{"compound": "Cu2MgSiS4", "space_group": "Pmn21", "system": "Si 2p3/2 core level", "method": "DFT-HSE06", "binding energy below the valence band edge [eV]": 100.61}
{"compound": "Zn2InCr3S8", "space_group": "R-3m", "system": "at 600 K", "method": "DFT-r2SCAN", "force from third-order IFCs as % of that from second-order IFCs at classical thermal displacements": 24, "four-phonon share of heat-carrying phonon scattering in per cent": 10, "percentage contribution of tunneling to thermal conductivity": 6}
{"compound": "spinel zinc ferrite", "space_group": "Fd-3m, cubic", "method": "r2SCAN+U", "Zn phonon band center [cm⁻¹]": 183, "Fe phonon band center [cm⁻¹]": 248, "O phonon band center [cm⁻¹]": 443}
{"compound": "Li2Ta4O11", "space_group": "R-3c, rhombohedral", "method": "DFT-r2SCAN", "minimum Ta–O interatomic distance [angstrom]": 1.96, "minimum Li–O interatomic distance [angstrom]": 1.99}
{"compound": "CeMnAsO", "space_group": "P4/nmm, tetragonal", "system": "at T = 300 K", "method": "DFT-r2SCAN", "median speed of heat-carrying phonons along the highest-κ direction [km/s]": 1.8, "median heat-carrier lifetime in the most thermally conductive direction [ps]": 12}
{"compound": "potassium disulfide (K2S2)", "space_group": "P-62m, hexagonal", "method": "r2SCAN+rVV10", "K phonon band center [cm⁻¹]": 121, "S phonon band center [cm⁻¹]": 190}
{"compound": "AgCuHgSnSe4", "space_group": "I-4", "method": "r2SCAN+rVV10", "heat of formation [eV atom⁻¹]": -0.28}
{"compound": "MgMnTi2O6", "space_group": "R3, rhombohedral", "method": "r2SCAN+U", "Mg phonon band center [cm⁻¹]": 308, "Mn phonon band center [cm⁻¹]": 196, "Ti phonon band center [cm⁻¹]": 326, "O phonon band center [cm⁻¹]": 442}